Simulation summary

| Crystal | Space group | Functional | Remark | Result |
|---|---|---|---|---|
| trigonal Zr3Sc2N4 | P-3m1 | DFT (r2SCAN) | - | ratio of the two largest principal plasma energies (smaller/larger) 1; solar absorptance of a flat surface 49 %; luminous transmittance in daylight (10 nm film) 57 %; −ε′/ε″ (633 nm) 0.31; power reflection coefficient at 633 nm 45 %; polarization-dependent reflectance difference (633 nm) 21 points |
| orthorhombic YGe3 | Cmcm | DFT (r2SCAN) | - | ratio of the two largest principal plasma energies (smaller/larger) 0.96; solar absorptance of a flat surface 35 %; luminous transmittance in daylight (10 nm film) 26.1 %; −ε′/ε″ (555 nm) 0.38; power reflection coefficient at 555 nm 63 %; polarization-dependent reflectance difference (555 nm) 28 points |
| TaSb2 | C2/m | DFT (r2SCAN) | - | ratio of the two largest principal plasma energies (smaller/larger) 0.99; solar absorptance of a flat surface 51 %; luminous transmittance in daylight (10 nm film) 20 %; −ε′/ε″ (633 nm) 0.00; power reflection coefficient at 633 nm 49 %; polarization-dependent reflectance difference (633 nm) 8 points |
| Fe12As5 | R32 | r2SCAN+rVV10 | - | ratio of the two largest principal plasma energies (smaller/larger) 0.64; solar absorptance of a flat surface 41 %; luminous transmittance in daylight (10 nm film) 24 %; −ε′/ε″ (633 nm) 0.09; power reflection coefficient at 633 nm 56 %; polarization-dependent reflectance difference (633 nm) 2 points |
| monoclinic Ir2La6O | P21/c | DFT (r2SCAN) | - | ratio of the two largest principal plasma energies (smaller/larger) 0.92; solar absorptance of a flat surface 42 %; luminous transmittance in daylight (200 nm film) 0.00 %; −ε′/ε″ (555 nm) 0.18; power reflection coefficient at 555 nm 48 %; polarization-dependent reflectance difference (555 nm) 10 points |
| tetragonal Sn2AgSc | P4/mmm | DFT (r2SCAN) | - | ratio of the two largest principal plasma energies (smaller/larger) 0.89; solar absorptance of a flat surface 33 %; luminous transmittance in daylight (10 nm film) 20 %; −ε′/ε″ (633 nm) 0.34; power reflection coefficient at 633 nm 64 %; polarization-dependent reflectance difference (633 nm) 12 points |
| cubic CoFe7 | Im-3m | DFT (r2SCAN) | - | ratio of the two largest principal plasma energies (smaller/larger) 1; solar absorptance of a flat surface 39 %; luminous transmittance in daylight (10 nm film) 24 %; −ε′/ε″ (633 nm) 0.03; power reflection coefficient at 633 nm 53 %; polarization-dependent reflectance difference (633 nm) 0 points |
| orthorhombic Au3Mg5Ba | Cmcm | DFT (r2SCAN) | - | ratio of the two largest principal plasma energies (smaller/larger) 0.88; solar absorptance of a flat surface 27 %; luminous transmittance in daylight (10 nm film) 34 %; −ε′/ε″ (633 nm) 1.09; power reflection coefficient at 633 nm 72 %; polarization-dependent reflectance difference (633 nm) 12 points |
| AlB2-type YSi2 | - | DFT (r2SCAN) | - | ratio of the two largest principal plasma energies (smaller/larger) 1; solar absorptance of a flat surface 30 %; luminous transmittance in daylight (10 nm film) 21 %; −ε′/ε″ (633 nm) 0.85; power reflection coefficient at 633 nm 71 %; polarization-dependent reflectance difference (633 nm) 26 points |
| orthorhombic AlNi3Ca3 | Cmcm | DFT (r2SCAN) | - | ratio of the two largest principal plasma energies (smaller/larger) 0.72; solar absorptance of a flat surface 40 %; luminous transmittance in daylight (10 nm film) 33 %; −ε′/ε″ (633 nm) 0.33; power reflection coefficient at 633 nm 55 %; polarization-dependent reflectance difference (633 nm) 11 points |
| orthorhombic MoTi | Cmmm | DFT (r2SCAN) | - | ratio of the two largest principal plasma energies (smaller/larger) 0.99; solar absorptance of a flat surface 33 %; luminous transmittance in daylight (200 nm film) 0.00 %; −ε′/ε″ (555 nm) 0.25; power reflection coefficient at 555 nm 60 %; polarization-dependent reflectance difference (555 nm) 8 points |
| InTi2N MAX phase | - | DFT (r2SCAN) | - | ratio of the two largest principal plasma energies (smaller/larger) 1; solar absorptance of a flat surface 46 %; luminous transmittance in daylight (10 nm film) 21 %; −ε′/ε″ (633 nm) 0.00; power reflection coefficient at 633 nm 53 %; polarization-dependent reflectance difference (633 nm) 6 points |
| SnSb3 | R-3m | r2SCAN+rVV10 | - | ratio of the two largest principal plasma energies (smaller/larger) 0.91; solar absorptance of a flat surface 28 %; luminous transmittance in daylight (10 nm film) 9 %; −ε′/ε″ (532 nm) 0.81; power reflection coefficient at 532 nm 77 %; polarization-dependent reflectance difference (532 nm) 3 points |
| Sc5Ge3 | P63/mcm | DFT (r2SCAN) | - | ratio of the two largest principal plasma energies (smaller/larger) 0.98; solar absorptance of a flat surface 51 %; luminous transmittance in daylight (10 nm film) 24 %; −ε′/ε″ (633 nm) 0.00; power reflection coefficient at 633 nm 51 %; polarization-dependent reflectance difference (633 nm) 1 points |
| orthorhombic Ti2CN | Imma | DFT (r2SCAN) | - | ratio of the two largest principal plasma energies (smaller/larger) 0.98; solar absorptance of a flat surface 46 %; luminous transmittance in daylight (10 nm film) 51 %; −ε′/ε″ (633 nm) 0.00; power reflection coefficient at 633 nm 28 %; polarization-dependent reflectance difference (633 nm) 2 points |
| orthorhombic Zn4Ca2Sr | Immm | DFT (r2SCAN) | - | ratio of the two largest principal plasma energies (smaller/larger) 0.86; solar absorptance of a flat surface 27 %; luminous transmittance in daylight (200 nm film) 0.00 %; −ε′/ε″ (555 nm) 1.46; power reflection coefficient at 555 nm 71 %; polarization-dependent reflectance difference (555 nm) 21 points |
| Bi3Sb | R3m | DFT (r2SCAN) | only rough, in a semimetal | ratio of the two largest principal plasma energies (smaller/larger) 1 |
| rhombohedral Mo6SmS8 | R-3 | DFT (r2SCAN) | - | ratio of the two largest principal plasma energies (smaller/larger) 0.49; solar absorptance of a flat surface 60 %; luminous transmittance in daylight (200 nm film) 0.00 %; −ε′/ε″ (555 nm) 0.00; power reflection coefficient at 555 nm 45 %; polarization-dependent reflectance difference (555 nm) 1 points |
| tetragonal Cu2YSi2 | I4/mmm | DFT (r2SCAN) | - | ratio of the two largest principal plasma energies (smaller/larger) 1; solar absorptance of a flat surface 46 %; luminous transmittance in daylight (10 nm film) 28 %; −ε′/ε″ (633 nm) 0.00; power reflection coefficient at 633 nm 52 %; polarization-dependent reflectance difference (633 nm) 2 points |
| tetragonal Cr4CaC4 | I4/m | DFT (r2SCAN) | - | ratio of the two largest principal plasma energies (smaller/larger) 0.84; solar absorptance of a flat surface 50 %; luminous transmittance in daylight (200 nm film) 0.00 %; −ε′/ε″ (555 nm) 0.00; power reflection coefficient at 555 nm 47 %; polarization-dependent reflectance difference (555 nm) 4 points |
| orthorhombic In7La3 | Cmmm | DFT (r2SCAN) | - | ratio of the two largest principal plasma energies (smaller/larger) 0.74; solar absorptance of a flat surface 31 %; luminous transmittance in daylight (10 nm film) 21 %; −ε′/ε″ (633 nm) 0.62; power reflection coefficient at 633 nm 70 %; polarization-dependent reflectance difference (633 nm) 2 points |
| MnCuAl2 | I4/mmm | DFT (r2SCAN) | - | ratio of the two largest principal plasma energies (smaller/larger) 1; solar absorptance of a flat surface 40 %; luminous transmittance in daylight (200 nm film) 0.00 %; −ε′/ε″ (555 nm) 0.04; power reflection coefficient at 555 nm 59 %; polarization-dependent reflectance difference (555 nm) 15 points |
| rhombohedral Cu5Ge | R32 | DFT (r2SCAN) | - | ratio of the two largest principal plasma energies (smaller/larger) 0.98; solar absorptance of a flat surface 25 %; luminous transmittance in daylight (10 nm film) 28 %; −ε′/ε″ (633 nm) 1.14; power reflection coefficient at 633 nm 74 %; polarization-dependent reflectance difference (633 nm) 3 points |
| Y2Ge3 | Immm | DFT (r2SCAN) | - | ratio of the two largest principal plasma energies (smaller/larger) 0.64; solar absorptance of a flat surface 44 %; luminous transmittance in daylight (10 nm film) 20.1 %; −ε′/ε″ (555 nm) 0.00; power reflection coefficient at 555 nm 55 %; polarization-dependent reflectance difference (555 nm) 21 points |